First-principles data

Crystal; Symmetry; Case; Theory; Remark; net spin magnetic moment per cell [μB]; Largest atomic spin magnetic moment [μB]
MgTiF6; R-3; Bi on the Mg site, 1 out of 4; MS1; -; 1; 0.323
tiemannite (HgSe); -; Ir on the Hg site, 1 out of 16; DFT (PBEsol); doubtful: the moment doesn't fit the electron count, so bands are partly filled on this k-mesh; 1.593; 0.588
Mg3Nb6O11; P-3m1; Mo on the Nb site, 1 out of 12; r2SCAN meta-GGA; -; 1; 0.587
alpha-Cu3V2O8; P-1; C on the O site (site 2 of 4), 1 out of 16; optPBE-vdW; -; 1.999; 0.490
GaAl5N4P2; Cm; neutral Al-on-P antisite (site 2 of 2), 24-atom cell; BLYP; doubtful; 0.118; 0.035
Mg3Zn4O7; Imm2; neutral Zn vacancy (site 2 of 2), 28 atoms per supercell; DFT (PBEsol); -; 2; 0.351
orthorhombic perovskite SrHfO3; Pnma; Ti on the Sr site, 1 out of 8; MS-B86bl; -; 2; 1.654
wurtzite InN; -; Mn on the In site, 12.5% Mn substitution; r²SCAN+rVV10; -; 3.984; 3.518
wurtzite GaAs; P63mc; Pt on the Ga site, 4.17% Pt substitution; DFT (PBEsol); doubtful: the moment doesn't fit the electron count, so bands are partly filled on this k-mesh; 1.248; 0.260
GdInO3; Pnma; neutral Gd vacancy, 40 atoms per supercell; TASK; -; 52; 6.752
Na2MoF6; P-31m; neutral Na interstitial, 27-atom cell; r2SCAN meta-GGA; -; 7; 1.490
tetragonal SrTiO3; I4/mcm; C substituting for O (4-fold site), 1 in 24; DFT (PBEsol); -; 2; 0.974